Calculated properties

With r²SCAN+rVV10, we obtain for Ga2LaBr5 (space group C2/c) an electron effective mass at 12° from [10−1] of 1.3 m_0, a b-axis electron effective mass of 2.4 m_0 and a me* along [101] of 2.5 m_0.
With r2SCAN meta-GGA, we obtain for Li2YInS4 (space group P2/m) an electron effective mass along a direction 5° from [001] of 0.29 m_0, a b-axis electron effective mass of 0.49 m_0 and a me* at 5° from the (100) plane normal of 1.7 m_0.
Calculations on K2SeBr2Cl4 (space group I4/mmm) with r²SCAN+rVV10 yield a mn* parallel to the (001) plane of 0.53 m_0 and an electron effective mass along the c axis of 0.35 m_0.
With r2SCAN meta-GGA, we obtain for KAc(SO4)2 (space group P-1) an electron effective mass at 15° from [11−1] of 0.49 m_0, an electron effective mass at 22° from [1−10] of 0.52 m_0 and an electron effective mass at 8° from [101] of 0.57 m_0.
Calculations on WAlBa2O6 (space group I4/mmm) with r²SCAN+U yield a mn* parallel to the (001) plane of 1.6 m_0 and an electron effective mass along the c axis of 0.88 m_0.
With r²SCAN+U, we obtain for Ga4Mn2O9 (space group C2/c) an electron effective mass at 25° from [101] of 12 m_0, a b-axis electron effective mass of 14 m_0 and a me* along [10−1] of 18 m_0.
With r2SCAN meta-GGA, we obtain for LiRb2BO3 (space group C2) an electron effective mass at 2° from [101] of 0.45 m_0, a b-axis electron effective mass of 0.49 m_0 and an electron effective mass at 11° from [10−1] of 0.55 m_0.
With r2SCAN meta-GGA, we obtain for K4FrF5 (space group C2/m) a b-axis electron effective mass of 0.41 m_0, an electron effective mass at 8° from [101] of 0.52 m_0 and an electron effective mass at 11° from [10−1] of 0.54 m_0.
Calculations on VUNaO5 (space group C2/c) with r²SCAN+U yield an electron effective mass at 12° from [101] of 3.5 m_0, a b-axis electron effective mass of 5.8 m_0 and an electron effective mass at 5° from [10−1] of 11 m_0.
With r²SCAN+U, we obtain for MoCeO4Br (space group Pc) an electron effective mass along the c axis of 2.0 m_0 and a b-axis electron effective mass of 6.2 m_0.
Calculations on CrTlP2O7 (space group P21/c) with r²SCAN+U yield a b-axis electron effective mass of 2.2 m_0 and an effective mass of electrons along the crystallographic a axis of 7.0 m_0.
With r2SCAN meta-GGA, we obtain for V4Ga3Cs3O16 (space group P-1) an electron effective mass me* (7° off the b-axis) of 2.1 m_0, an effective mass of electrons at an angle of 4° to the crystallographic a axis of 10 m_0 and an electron m* at 4° relative to the a–b plane normal of 41 m_0.
With r²SCAN+U+rVV10, we obtain for CrCdRb2Cl6 (space group I4/mmm) a mn* parallel to the (001) plane of 0.81 m_0 and an electron effective mass along the c axis of 0.42 m_0.
With r2SCAN meta-GGA, we obtain for Bi3B6O14 (space group P1) a conduction-band effective mass 11° off the ac-plane normal of 1.0 m_0, a me* at 6° from the (100) plane normal of 4.4 m_0 and an electron effective mass along a direction 7° from [001] of 23 m_0.
With r²SCAN+U, we obtain for CrZnP2O7 (space group P21/c) a b-axis electron effective mass of 7.1 m_0 and an effective mass of electrons along the crystallographic a axis of 44 m_0.
With r2SCAN meta-GGA, we obtain for Sr2O2H2ICl (space group P3m1) a mn* parallel to the (001) plane of 0.46 m_0 and an electron effective mass along the c axis of 0.38 m_0.
With r²SCAN+rVV10, we obtain for NpLi2Br6 (space group P-31m) a mn* parallel to the (001) plane of 15 m_0 and an electron effective mass along the c axis of 19 m_0.
With r²SCAN+U, we obtain for La3Fe2Cr2CmO12 (space group Pmm2) an effective mass of electrons along the crystallographic a axis of 25 m_0, a b-axis electron effective mass of 25 m_0 and an electron effective mass along the c axis of 26 m_0.
With r²SCAN+rVV10, we obtain for In2P2S6 (space group Pc) a me* at 12° from the (100) plane normal of 0.95 m_0, an electron effective mass along a direction 12° from [001] of 2.3 m_0 and a b-axis electron effective mass of 2.4 m_0.
With r2SCAN meta-GGA, we obtain for Am2BeSi2O7 (space group P-421m) a mn* parallel to the (001) plane of 0.55 m_0 and an electron effective mass along the c axis of 0.53 m_0.
With r²SCAN+rVV10, we obtain for TmHI2 (space group R3m) a mn* parallel to the (001) plane of 1.1 m_0 and an electron effective mass along the c axis of 0.42 m_0.
With r2SCAN meta-GGA, we obtain for NaZrVO5 (space group C2/c) a me* at 17° from the (100) plane normal of 1.1 m_0, a b-axis electron effective mass of 1.5 m_0 and an electron effective mass along a direction 17° from [001] of 3.1 m_0.
Calculations on NiCuF5 (space group P-1) with r²SCAN+U yield a me* along [01−1] of 0.86 m_0 and an electron effective mass at 12° from [1−1−1] of 14 m_0.
With r2SCAN meta-GGA, we obtain for Al3YSrO7 (space group Cmm2) a b-axis electron effective mass of 0.46 m_0, an effective mass of electrons along the crystallographic a axis of 0.48 m_0 and an electron effective mass along the c axis of 0.52 m_0.